PBE0-D3(BJ)//ωB97X-D3(BJ) predicts that gaseous BuPO3H2 (name: butylphosphonic acid) has a vertical ionization energy of 10.33 eV.